DFT results

With PET-OMat-S (machine-learned potential), we obtain for Pt3Cu4 (R3m) a ΔH_f of -0.09 eV atom⁻¹.
Calculations on AlIn3Br12 (C2) (+1.6% (100) biaxial strain) with HSE06+D3 yield a theoretical minimum vertical band gap of 3.898 eV, an E(ε) − E(0) of 3.199 meV per atom and a mean in-plane normal stress in the tension-positive convention of 0.841 GPa.
With DFT-PBEsol, we obtain for Ti5Co4Ag (P4/mmm) (remark: doubtful) a spin polarization near the Fermi level of 11.95 %.
With DFT-PBEsol, we obtain for CaCrH6 (R-3) a net magnetic moment μ of 0.30 μB per atom.
Calculations on Ga7N6Sb (R3m) with DFT-HSE06 yield a theoretical bandgap of 0.00 eV.
With PET-MAD-S 1.6+D3(BJ) (machine-learned potential), we obtain for C48H20Cl4 (P-1) a min. optical phonon freq. at Γ (imag. as negative) of 37.79 cm-1.
Calculations on Hf4N2O5 (I4cm) with MACE-MPA-0 (machine-learned potential) yield an isotropic shear modulus μ (Hill approximation) of 109.4 GPa, an isotropic Young's modulus in the Voigt–Reuss–Hill (VRH) scheme of 280.7 GPa, a single-crystal elastic constant C11 of 427.3 GPa, a single-crystal elastic constant C12 of 118.2 GPa, a single-crystal elastic constant C13 of 106.2 GPa and a single-crystal elastic constant C33 of 423.4 GPa.
With MACE-MPA-0 (machine-learned potential), we obtain for Ce2NiGe (P21/m) a ΔH_f of -0.53 eV atom⁻¹.